Calculated properties

The reaction O-H* + SiH3(NiPr2) → O-SiH2(NiPr2)* + H2 (SiH3(NiPr2) = (diisopropylamino)silane) on a-SiO2 with an OH site density of 4.1 sites/nm² (simulation cell cross-section 1.45 nm²) was studied in HSE06-D3(BJ)//r²SCAN+rVV10 (remark: r2SCAN+rVV10 missed its lab check on barriers; one patch of a glass that a learned potential made; the adsorbed and transition states count from slightly different forms of the surface; the slab has a lower form), where its activation barrier from the adsorbed state equals 1.62 eV. Within B2GP-PLYP-D3(BJ)//ωB97X-D3(BJ), dissociative ionization of gas-phase SiHClBr2 by electron impact to give SiHClBr⁺ + Br + 2e⁻ (remark: not checked against measurements) is found to have a thermochemical threshold at 0 K of 11.55 eV. O vacancy with added H near the amorphous HfO2/amorphous In3GaZn2O8 interface (within non-crystalline HfO2, 2.0 Å from interface no. 1) was studied in HISS (remark: one site in one model; a lower structure may be missing; the passivant doesn't stay bonded at the defect; its depth differs with its charge; not checked against measurements), where its passivation reaction energy referenced to H2 molecules, with the Fermi level at mid-gap of amorphous In3GaZn2O8 (negative = exothermic) equals -1.53 eV. Within r²SCAN+rVV10, the reaction Hhfac → C5HF6O2* + H* (by C-H scission; Hhfac = hexafluoroacetylacetone (enol)) on bare Mo(110) (1.12 nm² cell) (remark: not checked against measurements) is found to have an energy of the adsorbed products relative to the separated reactants, with surface annealing of -3.90 eV. Within harmonic transition-state theory on r²SCAN+rVV10//rev-vdW-DF2, the loss of one H atom from adsorbed CHCHCHCCHO to the Cu(111) surface, leaving CHCHCHCCO* and H* (remark: the same calculation in rev-vdW-DF2 missed its lab check on barriers) is found to have a log10 k_fwd (s⁻¹) at 200 °C of 4.9, a log10 k_fwd (s⁻¹) at 300 °C of 6.4, a log10 k_fwd (s⁻¹) at 400 °C of 7.6 and a log10(k_rev/s⁻¹) at 300 °C, per site at unit coverages of 7.7. Within r²SCAN, vanadium boride (V3B4) (Immm) (r2SCAN-relaxed structure, a < b < c) is found to have a ⟨vF⟩ of 4.71 ×10⁵ m/s. Within LAK on r²SCAN geometries, a Zn atom (neighbours O at 1.93, 1.93, 1.97 and 2.00 Å; nearest metal Zn at 2.82 Å; 3.79 Å from the defect) at interstitial H (charge +1; as a hydroxyl; nearest metals Zn at 2.3 Å, Zn at 2.4 Å, Ga at 2.5 Å, In at 2.9 Å and In at 2.9 Å) in amorphous InGaZnO_x (In/Ga/Zn molar ratio 2/1/3) (remark: such values missed their lab check; a learned potential made the glass) is found to have a nuclear quadrupole coupling constant C_Q of ⁶⁷Zn of 13.1 MHz and a ηQ of 0.59. Within r²SCAN on HSE06 geometries, Au on Ga's site in InGaZnO4 (P2/m) (Ga and Zn ordered in rows, charge +1, spin 1/2, about Cs symmetry, nucleus: In with 6 O at 2.13 to 2.23 Å, 4.85 Å from the atom with the most spin, mean of 2 alike) is found to have a local spin population from Voronoi analysis of 0.000 electrons. A Zn atom (neighbours O at 1.92, 1.93 and 2.03 Å; nearest metal Zn at 2.59 Å; 1.8 Å from the defect) with the most spin in its sphere at an O vacancy (charge +1; the missing O was bonded to 2 In and 2 Zn; nearest metals Zn at 1.8 Å, Zn at 2.3 Å, In at 2.4 Å, In at 2.6 Å and Zn at 2.8 Å) in amorphous In-Zn-O with In:Zn = 1:3 was studied in HSE06 on r²SCAN geometries (remark: not checked against measurements; a learned potential made the glass; it may ionize in a larger cell; the isotropic part lacks core polarization; this form is never the stable one in HSE06), where its a_iso(⁶⁷Zn) equals 353 MHz, its smallest-magnitude ⁶⁷Zn A-tensor principal component equals 343 MHz, its intermediate-magnitude ⁶⁷Zn A-tensor principal component equals 344 MHz and its largest-magnitude ⁶⁷Zn A-tensor principal component equals 373 MHz. Within ωB97M-V/SMD//B3LYP-D4, the aqueous oxidation of the Si-C bond of Si(OH)3-CH2SiH3 (a cluster model of SiC or SiCO) by peracetic acid (3 further explicit waters, etchant at 1 mol/L, an alternative to the lowest path found, multistep oxidation) (remark: this method missed its lab check; probably too high, as this functional overestimates saddles with a long O-O bond) is found to have a ΔG‡ at 25 °C (maximum rise in G from the reactants or any prior minimum) of 161.8 kJ mol⁻¹. Within one-shot HSE06 on r²SCAN+rVV10 orbitals and geometries, an unsupported 6-cation-layer HfO2 (010) slab cleaved from the monoclinic P21/c phase (surface loading of 4 H2O for every 26 Å² of each face) (remark: not checked against measurements; some molecules are loosely bound and turn easily; sensitive to the arrangement of H; the k-mesh can miss a band edge) is found to have an electron affinity measured from the bulk EC to the mean of the two surface vacuum levels of 0.60 eV. the elementary step CH3C(N)N* → CH3CN* + N* at the Al/Co-terminated (110) surface of CoAl was studied in rev-vdW-DF2, where its C–N distance in the transition state, breaking bond equals 2.03 angstrom, its modulus of the imaginary harmonic frequency of the transition structure on a rigid slab equals 390 cm-1, its net adsorbate charge at the transition state from Bader analysis equals -2.32 e and its zero-point vibrational energy correction to the forward reaction barrier equals -0.09 eV. Within LAK on r²SCAN geometries, an O atom (bonded to 2 In and 1 Ga; 3.42 Å from the defect) at an O vacancy (charge 0; the missing O was bonded to 3 In and 1 Zn; nearest metals Zn at 1.7 Å, In at 1.8 Å, In at 2.2 Å, In at 2.6 Å and Zn at 3.5 Å) in amorphous InGaZnO_x (In/Ga/Zn molar ratio 2/1/1) (remark: such values missed their lab check; a learned potential made the glass) is found to have a ¹⁷O NMR quadrupolar coupling parameter C_Q of 4.67 MHz. Be-vacancy-assisted migration of Be-site Cu in wurtzite BeO (P63mc) (path: the lowest for long-range travel within one plane, charge -2) was studied in HSE06 (remark: a rival form or path lies close; the supercell may bias an open shell's anisotropy; not checked against measurements), where its dE_m/dε for in-plane biaxial strain, (001) plane (ε > 0 in tension) equals -67 meV/%, its (∂Em/∂ε)_min over orientations, uniaxial stress along [100], tension positive equals -82 meV/% and its (∂Em/∂ε)_max over orientations, uniaxial stress along [100], tension positive equals 47 meV/%. Within r²SCAN+rVV10, the ligand transfer O* + CCl4 → O-CCl3* + Cl*, which hands Cl to a top In atom (originally bonded to 5 O) on bare bixbyite-type In2O3(111) (1.78 nm^2 surface supercell) (remark: not checked against measurements; the ligand ends on another atom) is found to have a reaction energy ΔEr from the isolated reactants to the product of -3.09 eV. wurtzite AlN with Be on 16.7% of the cation sites and Ti on 16.7% of the cation sites (stress-free, one quasi-random Al32Be8Ti8N48 cell, single domain) was studied in PBEsol (remark: the same calculation in r2SCAN+rVV10 missed its lab check), where its 33 component of the piezoelectric strain tensor d equals 16.1 pm/V, its 31 component of the piezoelectric strain tensor d equals -5.4 pm/V, its 15 component of the piezoelectric strain tensor d equals -1.5 pm/V and its d33,f (clamped film, along c) equals 10.44 pm/V. interstitial oxygen in an m-HfO2(010) stack contacted on both sides by Pt(111) electrodes (distance to the outermost electrode plane 1.9 Å, interface 1, sheet density 9.4×10¹³ cm⁻²) was studied in r²SCAN (remark: one site in one model), where its number of electrons donated to the metal gate by the defect, Bader partitioning equals -0.90, its nearest-neighbor distance of the O atom, to Pt equals 2 angstrom and its Bader effective charge of the O atom (negative = electrons gained) equals -1.17 e. Within DD-RSH-CAM, a substitutional Ga impurity at the Pb site in tetragonal PbTiO3 is found to have a shortest Ga–O separation, defect charge +1 of 1.86 angstrom, an off-center distance of the Ga dopant, charge state +1 of 1.20 angstrom, a shortest Ga–O separation, defect charge -1 of 2.36 angstrom and an off-center distance of the Ga dopant, charge state -1 of 0.16 angstrom. Within unimolecular rate theory on ωB97M-V//PBE0-D3(BJ), gaseous ZnCl2 (10 Pa diluted in 100 Pa N2) (remark: this method missed its lab check on main-group rates) is found to have a decadic logarithm of the maximum total rate coefficient for single-step unimolecular decomposition in s⁻¹ at 100 °C of -48.2, a decadic logarithm of the maximum total rate coefficient for single-step unimolecular decomposition in s⁻¹ at 200 °C of -35.8, a decadic logarithm of the maximum total rate coefficient for single-step unimolecular decomposition in s⁻¹ at 300 °C of -27.7 and a decadic logarithm of the maximum total rate coefficient for single-step unimolecular decomposition in s⁻¹ at 400 °C of -22.0. 3C-SiC (space group F-43m) doped with 1.8×10²¹ cm⁻³ Ga occupying 3.7% of the Si sites (periodic neutral impurities, r2SCAN lattice of the undoped host) was studied in r²SCAN (remark: not checked against measurements), where its direction-averaged linear strain of the lattice at zero stress equals 0.253 %, its fractional lattice constant change divided by dopant number density equals 1.41 Å³ and its calculated lattice-strain contribution to the doping-induced band gap change equals 0.005 eV. Within HSE06, an N-vacancy center plus extra O in the near-interface region of the Si3N4/Si(001) structure (at a depth of 0.1 Å in the Si from interface 1) (remark: one site in one model; shallow levels aren't counted) is found to have a thermodynamically stable charge state with the Fermi level at the Si valence band maximum of 1 e and a stable charge state at the Si CBM of 0.00 e. the reaction CoO(Cp)* → CoO* + (Cp)* on Co(0001) was studied in rev-vdW-DF2 (remark: the saddle has no imaginary mode on a rigid slab; the barrier may be far too high, as the path may not begin at the reactant's lowest pose), where its Co–C distance in the transition state, breaking bond equals 3.44 angstrom, its net adsorbate charge at the transition state from Bader analysis equals -1.17 e and its zero-point vibrational energy correction to the forward reaction barrier equals -0.13 eV. Within transition-state theory on HSE06-D3(BJ)//r²SCAN+rVV10, the reaction phenol → OPh* + H* (by O-H scission, opening one of the surface's Si-N bonds) on amorphous Si3N4 with 4.3 NH2 and 4.3 NH per nm² (1.16 nm² cell, gas at 10 Pa) (remark: r2SCAN+rVV10 missed its lab check on sticking probabilities; its edge-sharing tetrahedra may be unusually reactive; one patch of a glass that a learned potential made; the product can fall back, so it assumes a further step that takes 1 s; the slab has a lower form) is found to have a log10(r_net / s⁻¹) per site at 150 °C, competing reactions neglected of -2.7, a log10(r_net / s⁻¹) per site at 250 °C, competing reactions neglected of -2.2, a log10(r_net / s⁻¹) per site at 350 °C, competing reactions neglected of -2.8 and a log10(r_net / s⁻¹) per site at 450 °C, competing reactions neglected of -4.2. the reaction WCp2* → W(cyclo[CCHCHCHCH])(Cp)* + H* on W(110) was studied in harmonic transition-state theory on optB88-vdW//rev-vdW-DF2 (remark: the same calculation in rev-vdW-DF2 missed its lab check on barriers), where its log10 k_fwd (s⁻¹) at 200 °C equals 9.8, its log10 k_fwd (s⁻¹) at 300 °C equals 10.4, its log10 k_fwd (s⁻¹) at 400 °C equals 10.8 and its log10(k_rev/s⁻¹) at 300 °C, per site at unit coverages equals 2.7. Within DD-r²SCAN, a substitutional B impurity at the Ga site complexed with F at an interstitial site in hexagonal GaN (most favourable atomic arrangement for each defect charge) (remark: not checked against measurements) is found to have a relaxation volume ΔV_rel of the 0 charge state of 0.8 Å³, a biaxial strain coefficient of the formation energy, (001) plane, tensile strain positive, charge state q = 0 of -113 meV/%, a strain derivative of the defect formation energy for uniaxial stress along [100] (tensile strain positive), charge state 0, minimum over defect orientations of -110 meV/% and a strain derivative of the defect formation energy for uniaxial stress along [100] (tensile strain positive), charge state 0, maximum over defect orientations of 105 meV/%. sulfur adatom on free-standing single-layer 1T-ZrS2 was studied in HSE06 (remark: one charge is never the lowest in HSE06 (negative U); such values missed their lab check), where its ε(+2/+1) − Ev equals 0.51 eV, its Ec − ε(+2/+1) equals 1.55 eV, its vacuum-aligned ε(+2/+1) equals -6.60 eV, its ε(0/-1) − Ev equals 2.51 eV, its Ec − ε(0/-1) equals -0.45 eV and its vacuum-aligned ε(0/-1) equals -4.60 eV. Within RPBE//rev-vdW-DF2, SiH3CH3 on Ni/Si-terminated NiSi(111) (remark: the same calculation in rev-vdW-DF2 missed its lab check) is found to have a binding energy to the surface (negative if bound) of 0.15 eV and an E_f [CH4(g)/SiH4(g)/H2(g) reference] of 0.47 eV. Pca2₁ ZrO2 with Sc on 3.12% and Nb on 3.12% of the cation sites (cell and ions relaxed to zero stress, single Zr30ScNbO64 SQS cell, single-domain state, 1 along the long axis, 3 along P measured from the fluorite phase) was studied in HSE06 (remark: not checked against measurements), where its piezoelectric coefficient e33 equals -1.45 C m⁻², its piezoelectric coefficient e31 equals -2.24 C m⁻², its piezoelectric coefficient e32 equals -1.88 C m⁻², its piezoelectric coefficient e15 equals -0.37 C m⁻² and its piezoelectric coefficient e24 equals 0.65 C m⁻². Within r²SCAN + T-matrix and Boltzmann transport, a substitutional S impurity at the C site in 3C-SiC (F-43m) (charge state +2, free-carrier scattering neglected, defect concentration 1 × 10²⁰ cm⁻³) (remark: this method missed its lab check on dopants that give free carriers; may not be converged in the phonon mesh) is found to have a κL (300 K, defect mass perturbation only) of 392 W/(m K). Within RPBE on PBEsol geometries, Mo at an Ru lattice site, (0001)⟨11-20⟩ edge dislocation, in Ru (P63/mmc) (b = 1/3⟨11-20⟩, line direction ⟨1-100⟩, slip plane (0001), one defect per 9.3 Å of dislocation line) (remark: the same calculation in r2SCAN missed its lab check in other metals) is found to have a defect–dislocation interaction energy, with attraction counted as positive of 0.36 eV. Within PBEsol + dilute-defect thermodynamics, a Si-on-Ni antisite defect in nickel silicide (NiSi2) (Fm-3m) (remark: not checked against measurements; the real crystal may never be dilute in its defects) is found to have an effective E_f of the defect in stoichiometric material at low T of 1.16 eV. Within r²SCAN ΔSCF on r²SCAN+rVV10 geometries, a Cl atom (bonded to Ta, and to Ir of the surface; one of 2 alike) of intact adsorbed TaCl5 on Ir(111) slab with a p(2×2) array of O adatoms in threefold fcc positions (¼ monolayer) (coverage = 0.98/nm2) (remark: its lab check passed, but had no case like this; at best metastable, as a reacted form is lower; a bond of the surface opens) is found to have an EB(Cl 2p3/2) (EF = 0, calibrated to one experimental line) of 197.85 eV.